beta1-Cu3Al in Fm-3m, (110) surface, 4.1 Å film
functional: r²SCAN
density of states within about 0.2 eV of the Fermi energy: 0.410 states/eV per atom

NbW(100) surface in Cmmm, No. 65, 6.4 Å film
functional: PW91
density of states within about 0.2 eV of the Fermi energy: 1.816 states/eV per atom

Fe, (001) film, about 8 Å thick, with Ni for the outermost Fe
functional: LDA
remark: doubtful: the cells may be in different spin or electronic states, so their differences needn't come from the stated change
density of states within about 0.2 eV of the Fermi energy: 1.428 states/eV per atom

MoC, thin film exposing the (10-10) face, about 10 Å thick, with P for the outermost C
functional: LDA
density of states within about 0.2 eV of the Fermi energy: 0.537 states/eV per atom

Ga2PSb(11-20) surface in R3m, No. 160, 6.1 Å film
functional: GGA-PBEsol
remark: doubtful
density of states within about 0.2 eV of the Fermi energy: 0.101 states/eV per atom

AlCu, thin film exposing the (110) face, about 14 Å thick, with In for the outermost Al
functional: GGA-PBEsol
remark: doubtful
density of states within about 0.2 eV of the Fermi energy: 0.290 states/eV per atom

NdLaBr4 in C2/m, No. 12
functional: PBE+D3(BJ)
remark: doubtful
density of states within about 0.2 eV of the Fermi energy: 0.665 states/eV per atom
near-E_F spin polarization: 70.89 %

α-SnO
functional: LDA (VWN)
density of states within about 0.2 eV of the Fermi energy: 0.032 states/eV per atom

V2WC3(10-10) surface in P-62c, No. 190, 4.3 Å film
functional: GGA-PBEsol
density of states within about 0.2 eV of the Fermi energy: 1.012 states/eV per atom

ZnPtAs2 in R3m, No. 160
functional: GGA-PBE
density of states within about 0.2 eV of the Fermi energy: 0.533 states/eV per atom
average v_F: 5.668 10⁵ m/s

SnGe(100) surface in Fmmm, No. 69, 11.0 Å film
functional: MS2
remark: doubtful
density of states within about 0.2 eV of the Fermi energy: 0.498 states/eV per atom

Ni2TlSe2 in I4/mmm, No. 139
functional: r²SCAN
density of states within about 0.2 eV of the Fermi energy: 0.915 states/eV per atom

ZrSnS2Se2 in Pm, No. 6
functional: PBE+D3(BJ)
density of states within about 0.2 eV of the Fermi energy: 0.170 states/eV per atom

PdNiInSb(100) surface in Pmn2_1, No. 31, 3.6 Å film
functional: optB88-vdW
density of states within about 0.2 eV of the Fermi energy: 0.652 states/eV per atom

Cu2TlS2(101) surface in I4/mmm, No. 139, 10.7 Å film
functional: r²SCAN
density of states within about 0.2 eV of the Fermi energy: 0.503 states/eV per atom

NiAl, (110) film, about 12 Å thick, with Pt for the outermost Al
functional: vdW-DF
density of states within about 0.2 eV of the Fermi energy: 0.593 states/eV per atom

WGeSi, (110) film, about 9 Å thick, with V for the outermost Ge
functional: GGA-PBEsol
density of states within about 0.2 eV of the Fermi energy: 0.816 states/eV per atom

CoFe(010) surface in Cmmm, No. 65, 12.0 Å film
functional: GGA-PBEsol
density of states within about 0.2 eV of the Fermi energy: 0.962 states/eV per atom
near-E_F spin polarization: -60.61 %
largest atomic spin magnetic moment: 2.786 μ_B

AgCuAl in P3m1, No. 156
functional: GGA-PBEsol
density of states within about 0.2 eV of the Fermi energy: 0.296 states/eV per atom
average v_F: 9.294 10⁵ m/s
Hill-averaged shear modulus G_H: 38.76 GPa
E_VRH: 105.0 GPa
C11: 173.5 GPa
C12: 99.39 GPa

IrAl, thin film exposing the (110) face, about 11 Å thick, with Zr for the outermost Al
functional: GGA-PBE
density of states within about 0.2 eV of the Fermi energy: 0.489 states/eV per atom

Si2CGe in P3m1
functional: r²SCAN
density of states within about 0.2 eV of the Fermi energy: 0.215 states/eV per atom
average v_F: 5.330 10⁵ m/s

DyNiSb in F-43m, No. 216
functional: GGA-PBEsol
density of states within about 0.2 eV of the Fermi energy: 2.885 states/eV per atom
average v_F: 0.388 10⁵ m/s
near-E_F spin polarization: -95.70 %
largest atomic spin magnetic moment: 4.743 μ_B

HfTiN2 in Pmmn
functional: rev-vdW-DF2
density of states within about 0.2 eV of the Fermi energy: 0.361 states/eV per atom

L12 FePd3 in Pm-3m, (111) surface, 4.5 Å film
functional: LDA (VWN)
density of states within about 0.2 eV of the Fermi energy: 1.088 states/eV per atom
near-E_F spin polarization: -56.50 %
largest atomic spin magnetic moment: 3.302 μ_B

W(111) surface, 6.4 Å film
functional: GGA-PBE
density of states within about 0.2 eV of the Fermi energy: 0.932 states/eV per atom

Ga2NAs in P3m1, No. 156
functional: LDA
density of states within about 0.2 eV of the Fermi energy: 0.138 states/eV per atom

B33 ZrNi(001) surface, 6.1 Å film
functional: GGA-PBE
density of states within about 0.2 eV of the Fermi energy: 1.120 states/eV per atom

FeCoNi(100) surface in I4mm, No. 107, 4.9 Å film
functional: LDA
density of states within about 0.2 eV of the Fermi energy: 1.273 states/eV per atom
near-E_F spin polarization: -71.53 %
largest atomic spin magnetic moment: 2.892 μ_B

GeSi2C2Sn in Imm2, No. 44
functional: r²SCAN
density of states within about 0.2 eV of the Fermi energy: 0.221 states/eV per atom

PtSn2, thin film exposing the (111) face, about 11 Å thick, with Ag for the outermost Sn
functional: GGA-PBE
density of states within about 0.2 eV of the Fermi energy: 0.383 states/eV per atom

B31 NiSi
functional: optB88-vdW
density of states within about 0.2 eV of the Fermi energy: 0.296 states/eV per atom

HfZrN2 in P-6m2, No. 187
functional: vdW-DF-C09
density of states within about 0.2 eV of the Fermi energy: 0.255 states/eV per atom